Calculated properties

InSn5 [Cmmm, no. 65], (010) facet, 7.2 Å thick layer | HSE06 | vacuum work function 4.11 eV